Computed values

Formula; Case; Functional; Al-Al distance [Å]; Shortest Al-C distance [Å]; Shortest Al-Cl distance [Å]
gaseous [(AlMe2Cl)2]⁻; doublet, rearranged, anion of: chlorodimethylaluminium dimer; ωB97X-D3(BJ); 2.779; 1.976; 2.197